With r2SCAN ΔSCF, we obtain for an Al atom occupying a Ga lattice site neighboring interstitial O in GaInO4Zn (P2/m) (Ga and Zn ordered in rows, charge -2, atom: Ga with 5 O at 1.87 to 1.97 Å, 1.9 Å from the defect) (remark: such values missed their lab check, which had only other elements) a binding-energy shift of the Ga 2p photoemission peak from its position in the defect-free material of -1.06 eV, an initial-state contribution to the Ga 2p core-level shift relative to the perfect crystal of -1.04 eV and a final-state term of the Ga 2p CLS (referenced to the defect-free bulk) of -0.02 eV.